Computed values

## GaAgMgY (F4̄3m, cubic)
r²SCAN results
modulus of elasticity in shear: 30.9 GPa
elastic modulus: 80.9 GPa
ν: 0.31
calculated density: 5.87 g/cm^3
bulk modulus B: 70.7 GPa
universal anisotropic index: 0.70

## Ag₆Ca₁₂Sr (Im3̄, cubic)
r²SCAN results
modulus of elasticity in shear: 7.7 GPa
elastic modulus: 20.7 GPa
ν: 0.35
calculated density: 3.12 g/cm^3
bulk modulus B: 22.8 GPa
universal anisotropic index: 0.43

## BeBr2 (Ibam)
r²SCAN+rVV10 results
modulus of elasticity in shear: 7.4 GPa
elastic modulus: 18.5 GPa
ν: 0.25
calculated density: 3.57 g/cm^3
bulk modulus B: 10.8 GPa
universal anisotropic index: 2.6
experimental value: density = 3.465 g/cm³ (orthorhombic, 298 K)

## Bi2MgO5 (P21/c)
r²SCAN results
modulus of elasticity in shear: 34.0 GPa
elastic modulus: 88.2 GPa
ν: 0.30
calculated density: 7.40 g/cm^3
bulk modulus B: 62.8 GPa
universal anisotropic index: 2.2

## V₄AlSe₈ (F4̄3m, cubic)
r²SCAN results
modulus of elasticity in shear: 41.0 GPa
elastic modulus: 102 GPa
ν: 0.25
calculated density: 5.39 g/cm^3
bulk modulus B: 67.8 GPa
universal anisotropic index: 0.13

## CaMnRhAs2 (I-4m2)
r²SCAN results
modulus of elasticity in shear: 25.7 GPa
elastic modulus: 68.9 GPa
ν: 0.34
calculated density: 6.17 g/cm^3
bulk modulus B: 67.8 GPa
universal anisotropic index: 1.1

## Zn₂SeS (R3m, rhombohedral)
r²SCAN results
modulus of elasticity in shear: 32.6 GPa
elastic modulus: 84.9 GPa
ν: 0.30
calculated density: 4.75 g/cm^3
bulk modulus B: 71.1 GPa
universal anisotropic index: 0.85

## Rb2Cu2Si8O19 (P21/m)
r²SCAN results
modulus of elasticity in shear: 27.8 GPa
elastic modulus: 65.5 GPa
ν: 0.18
calculated density: 2.90 g/cm^3
bulk modulus B: 32.8 GPa
universal anisotropic index: 1.4

## Mn₂ScB₄ (Immm, orthorhombic)
r²SCAN results
modulus of elasticity in shear: 193 GPa
elastic modulus: 438 GPa
ν: 0.14
calculated density: 5.12 g/cm^3
bulk modulus B: 199 GPa
universal anisotropic index: 0.12

## Cu₄Pt₇Rh (P3̄m1, trigonal)
r²SCAN results
modulus of elasticity in shear: 81.4 GPa
elastic modulus: 219 GPa
ν: 0.34
calculated density: 16.9 g/cm^3
bulk modulus B: 232 GPa
universal anisotropic index: 0.84

## AuPt₃Fe₂ (P4/mmm, tetragonal)
r²SCAN results
modulus of elasticity in shear: 54.8 GPa
elastic modulus: 151 GPa
ν: 0.38
calculated density: 16.7 g/cm^3
bulk modulus B: 205 GPa
universal anisotropic index: 0.48

## PrB₄ (P4/mbm, tetragonal)
r²SCAN results
modulus of elasticity in shear: 160 GPa
elastic modulus: 370 GPa
ν: 0.15
calculated density: 5.57 g/cm^3
bulk modulus B: 178 GPa
universal anisotropic index: 0.08
experimental value: density = 5.74 g/cm³ (tetragonal)